Calculated properties

Cd<sub>2</sub>HgSeTe<sub>2</sub> (space group Imm2, No. 44) | Stillinger-Weber (force field) (remark: without LO-TO splitting) | top zone-centre optical mode: 228 1/cm
ordered GaP<sub>0.8</sub>Sb<sub>0.2</sub> (space group Imm2, No. 44) | DFT-PBE (remark: without LO-TO splitting) | top zone-centre optical mode: 361 1/cm
Si<sub>3</sub>GeSn<sub>2</sub> (space group I-4m2, No. 119) | DFT-PBEsol (remark: without LO-TO splitting) | top zone-centre optical mode: 367 1/cm
TiMoNi4 (space group C2/m) | PET-OMat-S (machine-learned potential) (remark: without LO-TO splitting) | top zone-centre optical mode: 274 1/cm